Calculated properties

crystal, system, functional, remark, effective correlation energy U (charge +1) [eV]
substitutional Si on the C site near the interface of nitrided SiO2 on 4H-SiC(11-20), "4-fold Si-coordinated site in 4H-SiC, 6.8 Å away from interface 2", HISS, one site in one model; the same calculation in HSE06 missed its lab check, 0.46